Computed values

r2SCAN run on Al2 Gd1 Ni1 [No. 63], (001) surface plane, outermost layer Al, subsurface GdNi finished: mean in-plane tensile surface stress = 1.3 N/m
r2SCAN run on ZrMnIr [Imma], (101) surface, ending in half a plane of Mn over Zr finished: mean in-plane tensile surface stress = 0.8 N/m
r2SCAN run on As2 Cu2 Sr1 [No. 139], (001) surface plane, outermost layer half a layer of Sr, subsurface As finished: mean in-plane tensile surface stress = 0.6 N/m
r2SCAN run on ScPtSi [Pnma], (100) surface, ending in half a plane of Sc over PtSi finished: mean in-plane tensile surface stress = 0.4 N/m